{"compound": "ordered Sr0.5Ca0.5S0.5Se0.5", "space_group": "R3m", "method": "SevenNet-l3i5 (machine-learned potential)", "average volume per atom [Å³/atom]": 27.2}